Simulation summary

We ran r2SCAN on interstitial P in NiSi in Pnma (most stable site, P takes a site of Ni and pushes that atom out, P next to 3 Ni and 4 Si, host Ni displaced off the lattice sites) and found that its ħω_min of the three P normal modes (frozen host) is 30 meV, its second-lowest of the three local vibrational mode energies of P (host atoms fixed) is 46 meV and its energy of the highest of the three local vibrational modes of P in a frozen host lattice is 52 meV. We ran r2SCAN+rVV10 on the reaction BH3(g) → BH2* + H* (dissociative adsorption) at two bonded surface atoms (bare Ge and bare Ge) on otherwise H-covered Ge(110) (1.36 nm² cell) and found that its B–Ge distance for the bond formed in the reaction, in the product is 1.99 Å and its H–Ge distance for the bond formed in the reaction, in the product is 1.54 Å. When an N atom (in C4H12NSi; bonded to 2 C and Si; accepting an H bond from O) of the adsorbed product of the step O-H* + SiMe2(NMe2)2 → O-SiMe2(NMe2)* + HNMe2 on α-cristobalite SiO2(101) slab with single (Q3) silanols at a coverage of 4.9 nm⁻² (adsorbate coverage of 0.61 per nm²) is calculated with HSE06 ΔSCF on r2SCAN+rVV10 geometries (remark: its lab check passed, but had no case like this; the product may have lower forms), the N 1s core-electron binding energy (CEBE) from the adsorbate-free substrate's vacuum level on a scale anchored to one measured line is 404.61 eV. When (cyclopentadienyl)tris(dimethylamido)hafnium adsorbed on a full inhibitor layer of 3-hexyne (bound by hexyne → C6H9* + ½ H2; 2.7 per nm²), less one molecule per cell, on bare Cu(111) slab (supercell area of 1.48 nm²) is calculated with transition-state theory on r2SCAN+rVV10 (remark: not checked against measurements; with estimated vibrations), the E_a(molecular desorption, 250 °C) in the Arrhenius rate law is 0.88 eV, the log10 of the prefactor of molecular desorption in s⁻¹ at 250 °C is 19.1, the decadic logarithm of the molecular desorption rate constant in s⁻¹ at 150 °C is 8.6, the decadic logarithm of the molecular desorption rate constant in s⁻¹ at 250 °C is 10.6 and the decadic logarithm of the molecular desorption rate constant in s⁻¹ at 350 °C is 11.9.